Computed values

Within r2SCAN, a Ga atom (bonded to 4 O; 3.44 Å from the defect) at interstitial H (charge +1; as a hydroxyl; nearest metals Zn at 2.3 Å, Ga at 2.4 Å, Zn at 2.8 Å, Zn at 2.9 Å and Zn at 3.1 Å) in amorphous InGaZnO4 of low density (5.53 g/cm³) (remark: such values missed their lab check; a learned potential made the glass) is found to have a C_Q (e²qQ/h) of ⁷¹Ga of 21.4 MHz and a η (EFG) of 0.35.